## monoclinic ZrSnSe$_4$ [P2/m], atomically thin sheet, thickness 1 layer
MACE-MPA-0 (machine-learned potential) results
remark: doubtful: it includes the strain energy of another functional's geometry
formation energy from the elements: -0.79 eV/atom

## monoclinic PbSiSn$_2$ [Cm]
PBEsol results
formation energy from the elements: 0.21 eV/atom

## GdInO3 [C2/m]
SevenNet-0 (machine-learned potential) results
formation energy from the elements: -2.47 eV/atom

## rhombohedral Si$_5$Ge$_4$Sn [R3m]
PBEsol results
formation energy from the elements: 0.06 eV/atom